{"formula": "B at the Σ5 (310)[001] symmetric tilt grain boundary in fcc Rh", "case": "1.09 solute atoms per nm²", "xc": "PBEsol", "remark": "the same calculation in r2SCAN missed its lab check", "segregation energy at the most favorable segregation site, referenced to the lowest-energy bulk Rh site (negative means segregation is favorable) [eV]": -1.28}